Computed values

| compound | case | functional | remark | thermochemical threshold at 0 K [eV] |
|---|---|---|---|---|
| the gas-phase dissociative ionization e⁻ + SnOF2 → SnOF⁺ + F + 2 e⁻ | - | B2GP-PLYP-D3(BJ)//ωB97X-D3(BJ) | not checked against measurements; a ground state's spin is unsure | 13.71 |
| gas-phase ion-pair formation e⁻ + PhOMe → Ph⁻ + OCH3⁺ (rearranged) + e⁻ | parent molecule: anisole | B2GP-PLYP-D3(BJ)//ωB97X-D3(BJ) | not checked against measurements | 10.41 |
| gas-phase ion-pair formation e⁻ + Co(EtCp)2 → Co(EtCp)⁺ + EtCp⁻ + e⁻ | - | r2SCAN-D4//ωB97X-D3(BJ) | not checked against measurements | 8.92 |
| gas-phase dissociative electron attachment e⁻ + BMe(AsH3) → B(AsH3) + CH3⁻ | - | B2GP-PLYP-D3(BJ)//ωB97X-D3(BJ) | not checked against measurements; a ground state's spin is unsure | 3.74 |
| electron-attachment-induced CO loss from gas-phase IrF(CO) giving IrF⁻ | - | ωB97M-V//ωB97X-D3(BJ) | not checked against measurements | 0.94 |
| the gas-phase dissociative electron attachment e⁻ + SiCl3I → SiCl2I + Cl⁻ | - | ωB97M-V//ωB97X-D3(BJ) | not checked against measurements | 1.02 |
| gas-phase dissociative electron attachment e⁻ + In(CH2Ph)Cl2 → InCl2⁻ + CH2Ph | - | B2GP-PLYP-D3(BJ)//ωB97X-D3(BJ) | not checked against measurements; spin-contaminated | -1.03 |
| gas-phase dissociative electron attachment e⁻ + nacnac → CH3NC(CH3)CHC(CH3)N⁻ + CH3 | parent molecule: the neutral radical of the N,N'-dimethyl-2,4-pentanediiminato ligand | B2GP-PLYP-D3(BJ)//ωB97X-D3(BJ) | not checked against measurements; spin-contaminated | 0.98 |
| gas-phase electron-impact dissociative ionization e + SnClBr → SnCl⁺ + Br + 2e | - | B2GP-PLYP-D3(BJ)//ωB97X-D3(BJ) | not checked against measurements | 10.52 |
| gas-phase dissociative ionization e⁻ + SiMe2(OSiMe3) → SiMe(OSiMe3) + CH3⁺ + 2 e⁻ | - | CCSD(T)//ωB97X-D3(BJ) | not checked against measurements | 12.08 |
| gas-phase dissociative ionization e⁻ + Sn(allyl)Me3 → Sn(allyl)Me2 + CH3⁺ + 2 e⁻ | - | r2SCAN-D4//ωB97X-D3(BJ) | not checked against measurements | 12.77 |
| gas-phase dissociative electron attachment e⁻ + WPhCl5 → WCl5 + Ph⁻ | - | r2SCAN-D4//ωB97X-D3(BJ) | not checked against measurements | 0.67 |
| gas-phase ion-pair formation e⁻ + Mn(EtCp) → Mn⁺ + EtCp⁻ + e⁻ | - | PBE0-D3(BJ)//ωB97X-D3(BJ) | not checked against measurements | 8.00 |
| gas-phase dissociative electron attachment e⁻ + MoCl4(NCMe) → MoCl4⁻ + MeCN | NCMe: acetonitrile | PBE0-D3(BJ)//ωB97X-D3(BJ) | not checked against measurements | -1.87 |
| dissociative (e,2e) reaction of gas-phase ZrF3 leading to neutral ZrF2 and the F⁺ ion | - | r2SCAN-D4//ωB97X-D3(BJ) | not checked against measurements; a ground state's spin is unsure | 24.43 |
| gas-phase dissociative electron attachment e⁻ + HfEtCl → HfCl + C2H5⁻ | - | B2GP-PLYP-D3(BJ)//ωB97X-D3(BJ) | not checked against measurements; the spin-orbit correction may lower a closed shell slightly too much; spin-contaminated | 3.29 |